Computed values

| Crystal | Symmetry | Method | Density of electronic states g(E) within roughly 0.2 eV on either side of the Fermi level [states/eV per atom] | Average v_F [10⁵ m/s] |
|---|---|---|---|---|
| In | I4/mmm, no. 139 | r²SCAN | 0.408 | 16.48 |